compound  symmetry  case  theory  remark  substitution energy [eV]
rhombohedral KNa2Cu3P2  #166  Zn-on-Cu substitution, 1/12 substitution  PBEsol  -  0.39
monoclinic In4Ga4Se7Te  #6  Zn-on-In substitution (site 1 of 4), 1/8 substitution  GAM  doubtful: it includes the strain energy of another functional's geometry  0.52